| formula | symmetry | system | theory | remark | energy of formation [eV] |
|---|---|---|---|---|---|
| LiAuAsCl | Pmmn | neutral Au-on-Cl antisite, 32-atom cell, from the pure elements | PET-OMAD-S (machine-learned potential) | - | 3.03 |
| L12 Au3Pt | - | neutral vacant Au site, 32-atom cell, Pt-rich | r2SCAN meta-GGA | doubtful | 0.86 |
| GeSb2Te4 | R-3m | neutral Te interstitial, 28-atom cell, from the pure elements | MACE-MPA-0 (machine-learned potential) | - | 1.20 |
| In2GaAlN4 | P3m1 | neutral Al-on-Ga antisite, 32-atom cell, from the pure elements | SevenNet-l3i5+D3(BJ) (machine-learned potential) | - | -1.65 |